Computed values

1. C2H6Hg2O6Se2 (C2/c), at 6 GPa: HSE06+D3 mean atomic volume 11.0 Å^3/atom